First-principles data

a free-standing (-111) film of 2 cation layers cut from monoclinic (P21/c) ZrO2, with 4 H2O taken up on each face per 44 Å² cell / r2SCAN+rVV10 (remark: not checked against measurements) / ΔE vs. bulk m-phase (P21/c) and free H₂O at 0 K: -275.2 meV per cation